Simulation summary

[r²SCAN+rVV10] Ga2ThBr6 [Pnnm, orthorhombic]: electron density-of-states effective mass = 22 m0, effective density of states for electrons at T = 300 K = 2.6e+21 cm^-3, energy offset of the second conduction band from the first = 0.00 eV, hole effective mass m_p* = 0.69 m0, valence-band density-of-states effective mass = 0.73 m0, N_v at 300 K = 1.6e+19 cm^-3